Computed values

We ran DFT (r2SCAN) on HfSn2O6 [P-31m] (remark: doubtful: two programs disagree under PBEsol) and found that its birefringence (extraordinary less ordinary index) is -0.068.
We ran DFT (r2SCAN) on ordered Ga0.2Sc0.8N [Imm2] and found that its lowest optical phonon at the zone centre (negative if imaginary) is 109.6 cm⁻¹, its mean electronic relative permittivity is 6.073 and its long-wavelength refractive index (mean over directions) is 2.464.
When BaCoCu2O4 [P4/mmm] is calculated with DFT (PBEsol), the volume is 14 Å³ per atom.
When Si6CGe5 [C2] is calculated with HISS+SOC, the theoretical band gap is 0.9 eV.
When Al3PAs2 [I-4m2] is calculated with WC (remark: doubtful), the mean electron mass is 0.32 electron masses.
When Ba2Au [P-3m1] is calculated with DFT (r2SCAN), the resistivity times mean free path, ρλ (in the basal plane) is 27.44 10⁻¹⁶ Ω m² and the resistivity times mean free path, ρλ (along c) is 22.94 10⁻¹⁶ Ω m².
When Na2GeBr2Cl2 [Cmmm] is calculated with DFT (PBEsol), the volume is 26 Å³ per atom.
When InTaO4 [Cmmm] ([010], [100] shear strain component = +1.5%) is calculated with hybrid DFT (HSE06), the theoretical band gap is 4.1 eV.
When SrSnC [P4/nmm] (with the lattice vectors of SrSnN) is calculated with optB88-vdW, the density of states within about 0.2 eV of the Fermi level is 0.369 states/eV per atom.
When Ti2SbS [R3m] is calculated with optB86b-vdW, the density of states within about 0.2 eV of the Fermi level is 0.695 states/eV per atom and the mean Fermi velocity is 3.643 10⁵ m/s.
We ran GFN1-xTB (tight binding) on Ge6SiC [P3m1] (+1.5% biaxial (0001) strain at constant perpendicular cell length) and found that its lowest optical phonon at the zone centre (negative if imaginary) is 40.11 cm⁻¹.
We ran GW (G0W0 from r2SCAN) on AlP [P4_2/mnm] (under uniaxial strain of +3% in the [001] direction, other dimensions fixed) and found that its theoretical smallest direct gap is 2.536 eV. When unstrained AlP (F-43m) is measured, the smallest direct gap is 3.6 eV (298 K).
We ran hybrid DFT (HSE06) on Mg2VO3 [C2/m] and found that its volume is 9 Å³ per atom.
When Sr2NiP [Amm2] is calculated with SevenNet-0 (machine-learned potential), the bulk modulus is 36 GPa.
When CoIr5 [P4/mmm] is calculated with DFT (r2SCAN), the lowest optical phonon at the zone centre (negative if imaginary) is 81.22 cm⁻¹.
When Au5In [C2/m] is calculated with DFT (PBEsol) (remark: without LO-TO splitting), the top optical phonon is 148 cm⁻¹.
We ran HISS on BaInGeH [P3m1] and found that its lowest optical phonon at the zone centre (negative if imaginary) is 89.52 cm⁻¹.
We ran MACE-MPA-0 (machine-learned potential) on TlSbTeO6 [P312] and found that its volume is 17 Å³ per atom.
We ran LAK on FeB-type HfSi (+1.5% isotropic strain within the (100) plane) and found that its density of states within about 0.2 eV of the Fermi level is 0.200 states/eV per atom.
We ran M06-HF on Al5AsSb4 [I-4] (at 1 GPa) and found that its theoretical smallest direct gap is 5.997 eV.
We ran DFT (r2SCAN) on AgSn2 [Fm-3m] (+1.6% isotropic strain within the (111) plane) (remark: doubtful) and found that its energy relative to the unstrained cell is -0.480 meV/atom.
We ran r2SCAN+rVV10 on Nb2Pd [Fmmm] (-0.5% isotropic strain within the (100) plane) and found that its volume is 17 Å³ per atom.
We ran optB88-vdW+U on SrCuO6I [P312] (remark: doubtful) and found that its hole mass (harmonic mean over directions) is 4.939 m_e.
We ran SCAN+rVV10 on MgSe [Pmmn] and found that its theoretical band gap is 3.2 eV. Measurements on MgSe (zinc blende, F-43m) find a band gap of 4.05 eV (300 K).